Computed values

| Crystal | System | Theory | Remark | Result |
|---|---|---|---|---|
| silicon | substitutional C neighboring a H interstitial, charge +1, C3v symmetry, local vibrational mode: the 3rd highest of 4, 2-fold degenerate | HSE06 at r2SCAN's lattice | - | harmonic vibrational frequency (64-site supercell) 625 cm^-1 |
| amorphous SiO2 with 4.1 OH per nm² | band of the Si-H stretch of SiH3 bonded to O (the lower in wavenumber of 2 such; one mode per cell) at the reacting site before the step O-H* + O-SiH3* → (O)2SiH2* + H2 (earlier: SiH3(NiPr2) binds at O-H and loses NiPr2 as HNiPr2), 1.5 nm² cell | PBEsol | such values missed their lab check in r2SCAN+rVV10; one small patch, and a learned potential made the glass | harmonic vibrational frequency 2129 cm^-1 |